Relaxed structures from a DFT study of Ge on Au's site at the 1/2⟨110⟩ 60° dislocation in Au (Fm-3m)

They can include metastable forms and reference structures, such as a clean host or a free molecule. Learned potentials proposed many of the starting structures, and made any amorphous part.

The defect in the dipole's cell (Au629Ge), relaxed in PBEsol with the first 429 atoms held:
630
Lattice="43.9403 0 -0.7218 1.2405 28.2963 0.7132 0 0 8.6613" pbc="T T T"
Au 36.045 0.956 -0.277
Au 20.598 1.246 -0.286
Au 27.482 3.318 -0.309
Au 32.586 3.256 -0.284
Au 22.343 3.484 -0.265
Au 42.462 10.467 -0.264
Au 44.093 12.923 -0.321
Au 37.706 3.279 -0.156
Au 29.203 5.614 -0.243
Au 34.266 5.583 -0.192
Au 24.117 5.735 -0.234
Au 30.933 7.942 -0.177
Au 25.957 8.037 -0.189
Au 40.888 8.031 -0.162
Au 37.557 10.347 -0.157
Au 39.202 12.779 -0.186
Au 40.848 15.215 -0.201
Au 42.473 17.647 -0.219
Au 41.219 1.049 -0.068
Au 39.33 5.637 -0.109
Au 35.922 7.942 -0.146
Au 42.842 3.41 -0.025
Au 3.418 10.666 0.269
Au 1.867 8.208 0.388
Au 1.799 15.387 0.369
Au 20.11 27.293 0.397
Au 40.818 26.998 0.543
Au 42.774 22.468 0.58
Au 0.494 5.775 0.713
Au 44.384 24.811 0.692
Au 2.457 1.239 0.805
Au 4.097 3.591 0.917
Au 7.662 1.351 1.085
Au 30.035 3.273 1.136
Au 18.012 1.334 1.193
Au 12.848 1.4 1.218
Au 35.143 3.259 1.212
Au 24.919 3.391 1.15
Au 19.751 3.582 1.217
Au 31.735 5.588 1.218
Au 26.666 5.664 1.198
Au 21.545 5.822 1.233
Au 5.761 5.899 1.224
Au 43.357 8.107 1.224
Au 40.011 10.398 1.245
Au 41.647 12.837 1.196
Au 43.294 15.285 1.17
Au 38.634 0.983 1.28
Au 9.334 3.659 1.262
Au 14.542 3.7 1.284
Au 36.798 5.597 1.295
Au 16.305 5.97 1.303
Au 33.429 7.931 1.283
Au 28.44 7.978 1.257
Au 38.409 7.977 1.301
Au 23.492 8.119 1.263
Au 18.646 8.322 1.307
Au 41.597 20.023 1.274
Au 43.805 1.14 1.448
Au 40.27 3.332 1.357
Au 41.872 5.698 1.374
Au 11.007 5.981 1.366
Au 9.122 8.33 1.445
Au 13.89 8.419 1.369
Au 20.42 10.669 1.357
Au 15.572 10.831 1.417
Au 10.721 10.801 1.496
Au 12.356 13.234 1.533
Au 17.24 13.196 1.471
Au 18.917 15.545 1.533
Au 4.005 22.616 1.545
Au 2.067 27.171 1.468
Au 5.866 10.718 1.619
Au 7.485 13.149 1.627
Au 9.132 15.587 1.625
Au 14.023 15.634 1.564
Au 10.79 18.008 1.618
Au 15.715 18.008 1.606
Au 7.477 20.34 1.625
Au 12.456 20.394 1.639
Au 9.081 22.722 1.625
Au 5.604 24.982 1.56
Au 7.237 27.334 1.633
Au 4.296 8.295 1.67
Au 4.246 15.476 1.737
Au 5.88 17.917 1.686
Au 2.531 20.204 1.712
Au 17.445 20.357 1.665
Au 14.144 22.739 1.703
Au 10.732 25.063 1.705
Au 0.971 10.565 1.813
Au 2.598 13.026 1.765
Au 0.98 17.745 1.847
Au 15.841 25.058 1.786
Au 12.407 27.382 1.825
Au 17.54 27.356 1.858
Au 41.772 24.726 1.986
Au 43.414 27.073 2.108
Au 1.488 3.501 2.22
Au 3.093 5.848 2.314
Au 5.052 1.319 2.366
Au 36.045 0.956 2.61
Au 20.598 1.246 2.601
Au 10.262 1.38 2.627
Au 27.482 3.318 2.578
Au 32.586 3.256 2.603
Au 22.343 3.484 2.622
Au 6.723 3.623 2.591
Au 29.203 5.614 2.644
Au 42.462 10.467 2.623
Au 44.093 12.923 2.566
Au 44.024 20.101 2.555
Au 15.429 1.388 2.66
Au 37.706 3.279 2.731
Au 11.938 3.695 2.737
Au 17.148 3.66 2.698
Au 34.266 5.583 2.695
Au 24.117 5.735 2.653
Au 18.942 5.908 2.709
Au 30.933 7.942 2.711
Au 35.922 7.942 2.741
Au 25.957 8.037 2.698
Au 40.888 8.031 2.725
Au 21.054 8.219 2.725
Au 37.557 10.347 2.73
Au 39.202 12.779 2.701
Au 40.848 15.215 2.687
Au 42.473 17.647 2.668
Au 41.219 1.049 2.819
Au 39.33 5.637 2.779
Au 8.383 5.939 2.796
Au 13.651 5.997 2.784
Au 11.514 8.386 2.846
Au 16.263 8.397 2.781
Au 22.843 10.556 2.78
Au 17.998 10.77 2.828
Au 42.842 3.41 2.863
Au 13.146 10.839 2.897
Au 19.678 13.114 2.891
Au 14.798 13.238 2.943
Au 1.439 22.538 2.922
Au 3.031 24.902 2.941
Au 6.713 8.3 2.967
Au 8.297 10.752 2.992
Au 9.92 13.196 3.019
Au 11.576 15.624 3.033
Au 16.472 15.608 2.99
Au 18.173 17.963 3.049
Au 6.548 22.679 3.028
Au 4.653 27.264 2.984
Au 5.044 13.1 3.134
Au 6.69 15.538 3.118
Au 8.333 17.971 3.086
Au 13.252 18.023 3.052
Au 4.998 20.283 3.091
Au 9.963 20.378 3.069
Au 14.952 20.387 3.098
Au 11.613 22.74 3.112
Au 8.168 25.039 3.072
Au 3.418 10.666 3.156
Au 3.428 17.845 3.199
Au 16.676 22.719 3.165
Au 18.393 25.019 3.232
Au 13.289 25.069 3.204
Au 9.827 27.364 3.191
Au 1.867 8.208 3.275
Au 1.799 15.387 3.256
Au 20.11 27.293 3.284
Au 14.975 27.384 3.3
Au 40.818 26.998 3.43
Au 42.774 22.468 3.467
Au 0.494 5.775 3.6
Au 44.384 24.811 3.579
Au 2.457 1.239 3.692
Au 4.097 3.591 3.804
Au 7.662 1.351 3.972
Au 30.035 3.273 4.023
Au 24.919 3.391 4.037
Au 18.012 1.334 4.08
Au 12.848 1.4 4.105
Au 35.143 3.259 4.099
Au 19.751 3.582 4.104
Au 9.334 3.659 4.149
Au 31.735 5.588 4.105
Au 26.666 5.664 4.085
Au 21.545 5.822 4.12
Au 5.761 5.899 4.111
Au 28.44 7.978 4.144
Au 43.357 8.107 4.111
Au 40.011 10.398 4.132
Au 41.647 12.837 4.083
Au 43.294 15.285 4.057
Au 38.634 0.983 4.167
Au 40.27 3.332 4.244
Au 14.542 3.7 4.171
Au 36.798 5.597 4.182
Au 16.305 5.97 4.191
Au 33.429 7.931 4.17
Au 38.409 7.977 4.188
Au 23.492 8.119 4.15
Au 18.646 8.322 4.194
Au 20.42 10.669 4.245
Au 41.597 20.023 4.161
Au 43.805 1.14 4.335
Au 41.872 5.698 4.261
Au 11.007 5.981 4.253
Au 9.122 8.33 4.332
Au 13.89 8.419 4.257
Au 15.572 10.831 4.304
Au 10.721 10.801 4.383
Au 12.356 13.234 4.42
Au 17.24 13.196 4.358
Au 18.917 15.545 4.42
Au 4.005 22.616 4.433
Au 5.604 24.982 4.447
Au 2.067 27.171 4.355
Au 5.866 10.718 4.506
Au 7.485 13.149 4.514
Au 9.132 15.587 4.512
Au 14.023 15.634 4.451
Au 10.79 18.008 4.505
Au 15.715 18.008 4.493
Au 7.477 20.34 4.512
Au 12.456 20.394 4.526
Au 9.081 22.722 4.512
Au 7.237 27.334 4.52
Au 4.296 8.295 4.557
Au 4.246 15.476 4.624
Au 5.88 17.917 4.573
Au 2.531 20.204 4.599
Au 17.445 20.357 4.552
Au 14.144 22.739 4.59
Au 10.732 25.063 4.592
Au 0.971 10.565 4.7
Au 2.598 13.026 4.652
Au 0.98 17.745 4.734
Au 15.841 25.058 4.673
Au 12.407 27.382 4.712
Au 17.54 27.356 4.746
Au 41.772 24.726 4.873
Au 43.414 27.073 4.996
Au 1.488 3.501 5.107
Au 3.093 5.848 5.201
Au 5.052 1.319 5.253
Au 44.024 20.101 5.442
Au 36.045 0.956 5.497
Au 20.598 1.246 5.488
Au 10.262 1.38 5.514
Au 15.429 1.388 5.547
Au 27.482 3.318 5.465
Au 32.586 3.256 5.49
Au 22.343 3.484 5.51
Au 6.723 3.623 5.478
Au 29.203 5.614 5.531
Au 24.117 5.735 5.54
Au 42.462 10.467 5.51
Au 44.093 12.923 5.453
Au 37.706 3.279 5.618
Au 11.938 3.695 5.624
Au 17.148 3.66 5.586
Au 34.266 5.583 5.582
Au 18.942 5.908 5.596
Au 30.933 7.942 5.598
Au 35.922 7.942 5.628
Au 25.957 8.037 5.586
Au 40.888 8.031 5.612
Au 21.054 8.219 5.612
Au 37.557 10.347 5.617
Au 39.202 12.779 5.588
Au 40.848 15.215 5.574
Au 42.473 17.647 5.555
Au 41.219 1.049 5.706
Au 39.33 5.637 5.666
Au 8.383 5.94 5.683
Au 13.651 5.997 5.671
Au 11.514 8.386 5.733
Au 16.263 8.397 5.668
Au 22.843 10.556 5.667
Au 17.998 10.77 5.715
Au 42.842 3.41 5.75
Au 13.145 10.839 5.784
Au 19.678 13.114 5.778
Au 14.798 13.238 5.83
Au 1.439 22.538 5.809
Au 3.031 24.902 5.828
Au 6.713 8.3 5.855
Au 8.297 10.752 5.879
Au 9.92 13.196 5.906
Au 11.576 15.624 5.92
Au 16.472 15.608 5.877
Au 13.252 18.023 5.939
Au 18.173 17.963 5.936
Au 6.548 22.679 5.916
Au 4.653 27.264 5.871
Au 3.418 10.666 6.043
Au 5.044 13.1 6.021
Au 6.69 15.538 6.005
Au 8.333 17.971 5.973
Au 4.998 20.283 5.978
Au 9.963 20.378 5.956
Au 14.952 20.387 5.985
Au 11.613 22.74 5.999
Au 8.168 25.039 5.959
Au 1.799 15.387 6.143
Au 3.428 17.845 6.086
Au 16.676 22.719 6.052
Au 18.393 25.019 6.119
Au 13.289 25.069 6.091
Au 9.827 27.364 6.078
Au 1.867 8.208 6.162
Au 20.11 27.293 6.171
Au 14.975 27.384 6.187
Au 40.818 26.998 6.317
Au 42.774 22.468 6.354
Au 0.494 5.775 6.487
Au 44.384 24.811 6.466
Au 2.457 1.239 6.579
Au 4.097 3.591 6.692
Au 7.662 1.351 6.859
Au 30.035 3.273 6.91
Au 24.919 3.391 6.925
Au 43.294 15.285 6.944
Au 18.012 1.334 6.968
Au 12.848 1.4 6.992
Au 35.143 3.259 6.987
Au 19.751 3.582 6.991
Au 9.334 3.659 7.037
Au 31.735 5.588 6.992
Au 26.666 5.664 6.973
Au 21.545 5.822 7.007
Au 5.761 5.899 6.998
Au 28.44 7.978 7.031
Au 23.492 8.119 7.038
Au 43.357 8.107 6.999
Au 40.011 10.398 7.019
Au 41.647 12.837 6.971
Au 41.597 20.023 7.048
Au 38.634 0.983 7.053
Au 40.27 3.332 7.131
Au 14.542 3.7 7.058
Au 36.798 5.597 7.069
Au 41.872 5.698 7.149
Au 11.007 5.981 7.14
Au 16.305 5.97 7.078
Au 33.429 7.931 7.057
Au 38.409 7.977 7.075
Au 18.646 8.322 7.081
Au 13.89 8.419 7.144
Au 20.42 10.669 7.131
Au 43.805 1.14 7.223
Au 9.122 8.33 7.219
Au 15.572 10.831 7.191
Au 17.24 13.196 7.245
Au 2.067 27.171 7.242
Au 10.721 10.801 7.27
Au 12.356 13.234 7.307
Au 18.917 15.545 7.307
Au 14.023 15.634 7.338
Au 4.005 22.616 7.32
Au 5.604 24.982 7.334
Au 4.296 8.295 7.444
Au 5.866 10.718 7.393
Au 7.485 13.149 7.402
Au 9.132 15.587 7.399
Au 10.79 18.008 7.392
Au 15.715 18.008 7.38
Au 7.477 20.34 7.399
Au 12.456 20.394 7.413
Au 17.445 20.357 7.439
Au 9.081 22.722 7.399
Au 7.237 27.334 7.407
Au 2.598 13.026 7.539
Au 4.246 15.476 7.511
Au 5.88 17.917 7.461
Au 2.531 20.204 7.486
Au 14.144 22.739 7.477
Au 10.732 25.063 7.479
Au 0.971 10.565 7.586
Au 0.98 17.745 7.621
Au 15.841 25.058 7.56
Au 12.407 27.382 7.599
Au 17.54 27.356 7.633
Au 41.772 24.726 7.76
Au 43.414 27.073 7.883
Au 1.488 3.502 7.994
Au 5.052 1.319 8.14
Au 3.093 5.848 8.088
Au 44.024 20.101 8.33
Au 10.262 1.38 8.401
Au 15.429 1.388 8.434
Au 6.723 3.623 8.365
Au 11.938 3.695 8.511
Au 17.148 3.66 8.472
Au 18.942 5.908 8.483
Au 21.054 8.219 8.499
Au 8.383 5.939 8.569
Au 13.651 5.997 8.558
Au 11.514 8.386 8.62
Au 16.263 8.397 8.555
Au 22.843 10.556 8.554
Au 17.998 10.77 8.602
Au 6.713 8.3 8.741
Au 13.146 10.839 8.671
Au 19.678 13.114 8.665
Au 14.798 13.238 8.717
Au 1.439 22.538 8.695
Au 3.031 24.902 8.715
Au 8.297 10.752 8.766
Au 9.92 13.196 8.793
Au 11.576 15.624 8.807
Au 16.472 15.608 8.764
Au 13.252 18.023 8.826
Au 18.173 17.963 8.823
Au 9.963 20.378 8.843
Au 6.548 22.679 8.802
Au 8.168 25.039 8.846
Au 4.653 27.264 8.757
Au 5.044 13.1 8.908
Au 6.69 15.538 8.892
Au 8.333 17.971 8.86
Au 4.998 20.283 8.865
Au 14.952 20.387 8.872
Au 11.613 22.74 8.886
Au 16.676 22.719 8.939
Au 3.428 17.845 8.973
Au 18.393 25.019 9.006
Au 13.289 25.069 8.977
Au 9.827 27.364 8.965
Au 14.975 27.384 9.074
Au 30.897 0.944 -0.366
Au 25.764 1.046 -0.343
Au 32.639 10.304 -0.124
Au 27.719 10.376 -0.122
Au 29.422 12.726 -0.057
Au 34.319 12.699 -0.098
Au 35.974 15.127 -0.079
Au 24.541 12.893 -0.031
Au 31.098 15.089 0.001
Au 26.217 15.233 0.049
Au 37.593 17.569 -0.044
Au 39.169 20.017 -0.014
Au 21.354 15.452 0.078
Au 32.748 17.487 0.052
Au 27.904 17.588 0.119
Au 34.349 19.946 0.118
Au 23.052 17.79 0.159
Ge 29.615 20.004 0.192
Au 24.839 20.129 0.229
Au 19.929 20.303 0.232
Au 32.273 22.353 0.181
Au 37.499 22.378 0.159
Au 33.949 24.645 0.22
Au 26.905 22.453 0.26
Au 21.756 22.608 0.287
Au 28.725 24.665 0.268
Au 39.153 24.694 0.34
Au 23.526 24.864 0.324
Au 30.442 26.941 0.295
Au 35.615 26.946 0.314
Au 25.272 27.101 0.349
Au 33.466 0.942 1.103
Au 28.333 0.978 1.082
Au 23.184 1.144 1.129
Au 30.176 10.323 1.32
Au 35.101 10.314 1.31
Au 25.277 10.455 1.325
Au 36.761 12.734 1.308
Au 38.408 15.17 1.311
Au 40.024 17.601 1.325
Au 31.871 12.694 1.371
Au 26.98 12.801 1.399
Au 22.11 13.006 1.428
Au 33.539 15.093 1.409
Au 28.657 15.151 1.466
Au 23.786 15.34 1.508
Au 30.318 17.52 1.523
Au 35.169 17.527 1.455
Au 36.75 19.991 1.516
Au 25.477 17.678 1.588
Au 20.618 17.888 1.608
Au 31.941 19.918 1.578
Au 27.26 20.026 1.644
Au 34.882 22.348 1.597
Au 22.396 20.224 1.678
Au 29.568 22.346 1.668
Au 40.115 22.414 1.711
Au 24.32 22.525 1.721
Au 19.21 22.674 1.73
Au 31.328 24.622 1.68
Au 36.547 24.664 1.689
Au 26.115 24.769 1.747
Au 33.022 26.926 1.729
Au 20.952 24.952 1.784
Au 27.862 27.002 1.763
Au 38.212 26.969 1.84
Au 22.688 27.202 1.82
Au 30.898 0.943 2.521
Au 25.764 1.048 2.543
Au 32.639 10.303 2.762
Au 27.72 10.377 2.764
Au 29.422 12.73 2.828
Au 34.319 12.701 2.788
Au 35.974 15.128 2.808
Au 37.592 17.57 2.844
Au 24.542 12.893 2.856
Au 31.099 15.092 2.886
Au 26.219 15.231 2.935
Au 32.743 17.492 2.939
Au 39.17 20.017 2.872
Au 21.355 15.452 2.966
Au 27.896 17.568 3.008
Au 23.052 17.79 3.046
Au 34.346 19.944 2.999
Au 37.496 22.378 3.046
Au 29.611 19.931 3.088
Au 24.832 20.127 3.114
Au 19.928 20.302 3.118
Au 32.238 22.328 3.071
Au 26.924 22.435 3.142
Au 33.937 24.631 3.108
Au 21.756 22.607 3.174
Au 28.719 24.677 3.159
Au 39.152 24.693 3.227
Au 23.526 24.863 3.212
Au 30.441 26.941 3.181
Au 35.609 26.942 3.201
Au 25.273 27.1 3.238
Au 33.465 0.941 3.991
Au 28.333 0.977 3.968
Au 23.183 1.145 4.016
Au 30.175 10.325 4.206
Au 35.101 10.314 4.197
Au 25.275 10.453 4.212
Au 36.761 12.734 4.195
Au 38.408 15.17 4.198
Au 40.025 17.602 4.211
Au 31.872 12.687 4.255
Au 26.978 12.796 4.287
Au 22.11 13.006 4.315
Au 33.539 15.093 4.294
Au 35.166 17.529 4.341
Au 28.655 15.138 4.356
Au 23.787 15.34 4.396
Au 30.323 17.491 4.419
Au 36.753 19.991 4.4
Au 25.474 17.677 4.476
Au 20.62 17.889 4.496
Au 31.986 19.906 4.487
Au 27.23 20.023 4.543
Au 34.877 22.342 4.483
Au 22.391 20.225 4.568
Au 29.568 22.367 4.558
Au 40.115 22.413 4.598
Au 24.324 22.522 4.606
Au 19.21 22.674 4.617
Au 31.33 24.625 4.566
Au 36.541 24.662 4.575
Au 26.119 24.76 4.631
Au 33.021 26.925 4.616
Au 20.952 24.952 4.67
Au 27.857 27.007 4.653
Au 38.209 26.967 4.727
Au 22.687 27.203 4.706
Au 30.896 0.943 5.408
Au 25.764 1.049 5.434
Au 32.639 10.301 5.651
Au 27.719 10.375 5.651
Au 29.421 12.723 5.717
Au 34.318 12.699 5.675
Au 24.542 12.893 5.743
Au 35.973 15.128 5.695
Au 37.592 17.57 5.729
Au 31.1 15.078 5.768
Au 26.218 15.232 5.822
Au 32.747 17.486 5.829
Au 39.169 20.017 5.76
Au 21.355 15.453 5.853
Au 27.897 17.57 5.895
Au 23.054 17.792 5.935
Au 34.355 19.941 5.897
Au 37.498 22.378 5.932
Au 29.613 19.926 5.954
Au 24.839 20.13 6.007
Au 19.927 20.302 6.008
Au 32.24 22.329 5.955
Au 26.924 22.435 6.032
Au 33.936 24.632 5.995
Au 28.723 24.667 6.046
Au 21.757 22.608 6.06
Au 39.153 24.693 6.114
Au 23.526 24.863 6.097
Au 30.439 26.94 6.069
Au 35.609 26.941 6.088
Au 25.273 27.101 6.122
Au 33.464 0.941 6.877
Au 28.333 0.978 6.856
Au 23.184 1.144 6.903
Au 30.176 10.322 7.095
Au 35.101 10.314 7.084
Au 25.275 10.455 7.1
Au 31.871 12.69 7.145
Au 36.761 12.734 7.082
Au 38.408 15.17 7.084
Au 40.024 17.602 7.099
Au 26.978 12.798 7.174
Au 22.11 13.006 7.202
Au 28.655 15.141 7.245
Au 33.538 15.089 7.182
Au 35.17 17.525 7.229
Au 23.787 15.342 7.282
Au 30.325 17.484 7.302
Au 36.752 19.99 7.29
Au 25.478 17.682 7.364
Au 20.619 17.889 7.382
Au 31.951 19.912 7.389
Au 27.272 20.034 7.446
Au 34.884 22.347 7.368
Au 22.397 20.225 7.453
Au 29.584 22.332 7.454
Au 40.115 22.413 7.486
Au 24.32 22.525 7.493
Au 19.211 22.674 7.504
Au 31.326 24.623 7.452
Au 36.548 24.664 7.46
Au 26.114 24.769 7.515
Au 33.018 26.926 7.503
Au 27.863 27 7.538
Au 20.952 24.953 7.557
Au 38.213 26.969 7.613
Au 22.688 27.203 7.593
